DFT results

When the (100) surface of NiBe3 (Pm-3m) (no spin) is calculated with r2SCAN, the surface energy per unit area is 2.4 J m⁻².
We ran r2SCAN on the (310) face of In3Pt2Pd3 (Cmmm, no. 65) and found that its surface energy per unit area is 1.2 J m⁻².
We ran r2SCAN on the (10-2) face of ReRb3O5 (P21/c, no. 14) and found that its surface energy per unit area is 0.2 J m⁻².
We ran r2SCAN on the (11-20) face of AlCdGe3Si3AsS (R3m, no. 160) and found that its surface energy per unit area is 1.0 J m⁻².
We ran r2SCAN on the (24-1) face of Dy2GeSe (C2/c, no. 15) and found that its surface energy per unit area is 0.8 J m⁻².
We ran r2SCAN on the (0001) surface of MgHfAuB3 (P-3m1) and found that its surface energy per unit area is 0.8 J m⁻².
When the (11-20) face of SiSF8 (R3, no. 146) is calculated with r2SCAN+rVV10, the surface energy per unit area is 0.1 J m⁻².
When the (10-14) face of Ta16Ti3ZrN24 (P312, no. 149) is calculated with r2SCAN, the surface energy per unit area is 2.3 J m⁻².
When the (001) face of PtIr2Ni2 (I4/mmm, no. 139) (spin-unpolarized) is calculated with PBEsol, the surface energy per unit area is 2.4 J m⁻².
We ran r2SCAN on the (-111) face of Zr4O9 (P1, no. 1) and found that its surface energy per unit area is 0.9 J m⁻².
We ran r2SCAN on the (10-11) face of Cu2Ba (P6/mmm, no. 191) and found that its surface energy per unit area is 0.6 J m⁻².
We ran r2SCAN on the (011) face of ZnK4SeS2 (P-1, no. 2) and found that its surface energy per unit area is 0.3 J m⁻².